Calculated properties

| Compound | Symmetry | Functional | Remark | B_0 [GPa] |
|---|---|---|---|---|
| Pt2SeS | P4/mmm | DFT-PBEsol | - | 164 |
| Nb₂Mo₂AlC₃ | P6₃/mmc | DFT-PBEsol | - | 239 |
| LiZnCdGaSe₄ | I-4 | MACE-MPA-0 (machine-learned potential) | - | 40 |
| La₂Co₂BC₃ | P1 | MACE-MPA-0 (machine-learned potential) | - | 155 |
| MgLiCuSiSTe₃ | P1 | DFT-r2SCAN | - | 44 |
| Sr₄PdAu₃Zn₄ | Pm | DFT-PBEsol | - | 58 |
| FeCoGa | I4mm | DFT-r2SCAN | doubtful | 151 |
| SrCd₆Zn₂Ag₂ | Amm2 | DFT-PBEsol | - | 63 |